First-principles data

compound & space group & case & theory & remark & theoretical E$_{g}$ [eV] \\
\hline
SrCaMg2Zn2Ge4 & C222 & +2% uniaxial strain along [001] & DFT-r2SCAN & - & 0.00 \\
Mg5S4Te & I-4 & - & r2SCAN+rVV10 & - & 3.49 \\
B$_{2}$PAs & R3m, no. 160 & - & evGW@r2SCAN & - & 1.84 \\
YGa$_{3}$ & Pm$\bar{3}$m, no. 221 & ε$_{biax}$ = -3% in the (001) plane, all other strains zero & LAK & - & 0.00 \\
Ga$_{2}$Al$_{3}$P$_{5}$ & Cm, no. 8 & under uniaxial strain of +0.75% in the [100] direction & DFT-PBEsol & - & 1.43 \\
VCuAl & P4/nmm, no. 129 & - & DFT-HSE06 & - & 0.00 \\
Al$_{2}$Ga$_{3}$N$_{3}$As$_{2}$ & C2, no. 5 & - & GLLB-SC & - & 2.01 \\
H$_{3}$Se$_{2}$ & P1, no. 1 & 1 GPa & r2SCAN+D3(BJ) & - & 2.48 \\
SbOBr & P4/nmm, no. 129 & - & DFT-PBEsol & - & 1.51 \\
Ge$_{3}$SiC$_{6}$ & R3m, no. 160 & - & vdW-DF-cx & - & 0.00 \\
Na4TeO5 & I4 & +1% biaxial strain in the (110) plane, other dimensions held & DFT-r2SCAN & - & 2.32 \\
Na$_{2}$SeO$_{4}$ & Cmcm, no. 63 & - & HSE06@PBE & - & 5.34 \\
ErTlS2 & R-3m & - & DFT-PBEsol & - & 0.00 \\
IrCo$_{3}$Ag & R3m, no. 160 & - & DFT-r2SCAN & - & 0.00 \\
Ni$_{3}$Pt$_{5}$Si$_{4}$ & I$\bar{4}$2m, no. 121 & I$\bar{4}$2m atomic arrangement with 42% mixed pairs & DFT-PBEsol & - & 0.00 \\
Na2TlPTe4 & #121 & - & DFT-r2SCAN & - & 0.82 \\
Ca4HfPtO8 & P2/m & -4.5% biaxial strain in the (010) plane & AM05 & - & 0.91 \\
KAgC$_{2}$ & P4$_{2}$/mmc, no. 131 & - & DFT-r2SCAN & doubtful: two programs disagree under PBEsol & 2.52 \\
TiV$_{2}$CrN$_{4}$ & Imma, no. 74 & Imma atomic arrangement with 62% mixed pairs & DFT-PBEsol & doubtful & 0.00 \\
Mo$_{2}$IrNiSi$_{2}$ & F$\bar{4}$3m, no. 216 & - & TPSS & - & 0.00 \\
CdZn$_{6}$Te$_{7}$ & R3m, no. 160 & - & N12-SX & - & 1.91 \\
ZrAu$_{7}$ & Fm$\bar{3}$m, no. 225 & - & DFT-HSE06 & - & 0.00 \\
InAl$_{3}$P$_{4}$ & P3m1, no. 156 & - & revTPSS & - & 1.49 \\
PbCdSe$_{2}$ & P3m1, no. 156 & 8 GPa & DFT-HSE06 & - & 0.84 \\
tetragonal tungsten bronze K$_{2}$LaNb$_{5}$O$_{15}$ & P4/mbm, no. 127 & -3.6% equibiaxial strain in (001) & DFT-PBEsol & - & 1.95 \\
MAX-phase Zr$_{2}$InN & - & +0.8% equibiaxial strain in (0001) & DFT-r2SCAN & - & 0.00 \\
LaZn$_{2}$In & Fm$\bar{3}$m, no. 225 & - & OFR2 & - & 0.00 \\
rhombohedral BiAlO$_{3}$ & - & ε$_{biax}$ = +2% in the (10$\bar{1}$0) plane, all other strains zero & DFT-HSE06 & - & 4.25 \\
NaLiNb$_{2}$Te$_{4}$ & P$\bar{3}$m1, no. 164 & lattice parameters set to NaLiNb$_{2}$Se$_{4}$ values & DD-r2SCANH & - & 0.87 \\
Y$_{4}$In$_{2}$O & P2$_{1}$/m, no. 11 & +2% equibiaxial strain in (001) & DFT-r2SCAN & - & 0.00 \\
C$_{10}$H$_{10}$Cl$_{6}$IN$_{2}$P & C2/m, no. 12 & - & RS-DDH & - & 4.52 \\
Pb4Sn3Te7 & R3m & -3.6% biaxial strain in the (0001) plane & DFT-HSE06 & - & 0.00 \\